1. Ta diffusion along the Σ5(310)[001] symmetric tilt GB in bcc Mo: r²SCAN (remark: this method missed its lab check) activation enthalpy of diffusion in the [1-30] direction, including any defect formation enthalpy 3.62 eV
2. diffusion of silicon along the Σ3 (112)[1-10] symmetrical tilt grain boundary in face-centered cubic rhodium: RPBE (remark: the same calculation in r2SCAN missed its lab check) activation enthalpy of diffusion in the [1-10] direction, including any defect formation enthalpy 1.55 eV, activation enthalpy of diffusion in the [11-1] direction, including any defect formation enthalpy 2.02 eV, activation energy difference relative to bulk diffusion, along the easiest direction -1.07 eV, activation energy in the easiest direction minus the bulk value, plus the segregation energy -1.47 eV
3. B diffusion along the Σ7 (21-30)[0001] symmetric tilt grain boundary in hcp Ru: GGA-PBEsol (remark: the same calculation in r2SCAN missed its lab check) activation enthalpy of diffusion in the [0001] direction, including any defect formation enthalpy 1.24 eV, activation enthalpy of diffusion in the [4-510] direction, including any defect formation enthalpy 2.46 eV, activation energy difference relative to bulk diffusion, along the easiest direction -0.57 eV, activation energy in the easiest direction minus the bulk value, plus the segregation energy -2.65 eV